According to rev-vdW-DF2, SrZrAs2 [#166] (remark: doubtful: it includes the strain energy of another functional's geometry) has an energy of formation of -1.19 eV/atom.